When C1 Hf2 N4 Ti3 in #160 is calculated with DFT-PBE, the lattice constant a is 3.117 Å and the lattice constant c is 37.85 Å.
When a bromine substitutional on tellurium (next to 1 Hg and 3 Zn) in Hg1 S2 Te2 Zn3 in #8 (12.5% Br-doped) is calculated with DFT-PBEsol, the computed gap between filled and empty levels is 0.000 eV.
When half-Heusler MgNiBi(110) (slab thickness = 8.9 Å) is calculated with DFT-PBE, the density of states within about 0.2 eV of the Fermi level is 0.686 states/eV per atom.
We ran DFT-PBEsol on a (101) film of Th2Ag (about 9 Å thick, with Au for the outermost Ag) and found that its density of states within about 0.2 eV of the Fermi level is 1.341 states/eV per atom.